Crystal	Space group	System	Functional	Result
zinc-blende HgSe	F-43m	-1% biaxial strain in the (110) plane	PET-OMat-S (machine-learned potential)	ΔE vs. the undeformed cell 1.287 meV per atom; average in-plane stress (σxx + σyy)/2 (tensile > 0) -0.691 GPa
monoclinic Cu2SiS3	-	+3.6% [001] uniaxial strain, lateral dimensions fixed	DFT (r2SCAN)	ΔE vs. the undeformed cell 9.967 meV per atom; uniaxial tensile stress (negative in compression) 4.943 GPa